Simulation summary

With r²SCAN, we obtain for Sr5Au2 (C2/c) a PDOS(E_F) of strontium 4d orbitals per eV per atom of Sr of 0.79 and a PDOS(E_F) of gold 5d orbitals per eV per atom of Au of 0.036.

Calculations on Ni7Cu3 (#12) with r²SCAN yield an average Bader volume of Ni of 10.8 Å³ and an average Bader volume of Cu of 10.6 Å³.

With r²SCAN, we obtain for Rb3Li2AuF9 (P-3m1) a magnetization M of 0.00 μB per atom.

With r²SCAN, we obtain for Ta5Ga2Si (I4/mcm) a CIE L* of 75, a colour parameter a* of 0.00, a CIELAB yellow-blue coordinate b* of 3 and a C*_ab of 3.

Calculations on Y8ZnP3Te4 (R-3m) with r2SCAN+rVV10 yield a mean Bader charge on yttrium atoms of 1.72 e, a mean Bader charge on zinc atoms of -1.95 e, a mean Bader charge on phosphorus atoms of -2.04 e and a mean Bader charge on tellurium atoms of -1.42 e.

With r²SCAN, we obtain for BaSrAm2O6 (#11) a NN Am–O separation of 2.16 Å, a NN Sr–O separation of 2.54 Å and a NN Ba–O separation of 2.67 Å.

With r²SCAN, we obtain for TbPd2Si2 (I4/mmm) an imaginary part of the interband dielectric function at 0.5 eV of 35, an imaginary part of the interband dielectric function at 0.75 eV of 37, an imaginary part of the interband dielectric function at 1 eV of 30, an imaginary part of the interband dielectric function at 1.25 eV of 19, an imaginary part of the interband dielectric function at 1.5 eV of 13 and an imaginary part of the interband dielectric function at 2 eV of 11.

With r²SCAN, we obtain for Tl2GaF5 (#63) a ΔE_hull of 12 meV/atom, a crystal binding energy relative to isolated atoms of 3.88 eV per atom, a theoretical density of 6.30 g cm⁻³ and a formation energy with SOC of -2.405 eV per atom.

Calculations on Cs4SnSiSe6 (#8) with HSE yield a computed band gap of 2.78 eV.

Calculations on ordered ScGa4.5Al0.5 (#123) with r²SCAN yield a ρ × λ (worst axis) of 13.9 ×10⁻¹⁶ Ω m².

With r²SCAN, we obtain for MgZr4O9 (C2/m) an electron effective mass along [010] of 1.4 mₑ and a m_e*[001] of 3.0 mₑ.

Calculations on LiCoP3O9 (#19) with r2SCAN+U yield a formation energy from the elements of -2.35 eV per atom.

With r²SCAN, we obtain for BiCdS2Br (#12) an electron effective mass along [010] of 0.20 mₑ, an electron m* at 3° relative to the c axis of 0.43 mₑ and an effective mass of conduction electrons along a direction inclined 3° to the reciprocal lattice vector a* of 3.5 mₑ.

Calculations on K2Mo2O7 (#2) with r2SCAN shifted to the HSE06 gap yield a refractive index for 589 nm light polarised at an angle of 37° to the a-axis of 1.89, a n(589 nm) at 17° from the b axis of 2.00 and a refractive index at 589 nm at 55° to the c axis of 2.02.

With r2SCAN+rVV10, we obtain for Ba3CaS4 (P4/mmm) a m_e* in the ab plane of 0.35 mₑ and a m_e*[001] of 1.6 mₑ.

Calculations on Na2PdCl5 (#63) with r2SCAN+rVV10 yield a mean Bader charge on sodium atoms of 0.88 e, a mean Bader charge on palladium atoms of 0.92 e and a mean Bader charge on chlorine atoms of -0.54 e.